DFT results

Crystal; Space group; System; Theory; Result
HfPdRuGa; F-43m; on the lattice of HfPdNiGa; r²SCAN; "mean distance to the nearest neighbour 2.692 Å; mean distance from the Ru site to its 8 nearest neighbours 2.692 Å"
H-phase AlTi2C; -; (10-10) biaxial strain, ε∥ = +4.5%, ε⊥ = 0; r²SCAN; "mean distance to the nearest neighbour 2.336 Å; shortest distance from C to its first shell of neighbours 2.108 Å; longest distance from C to its first shell of neighbours 2.155 Å"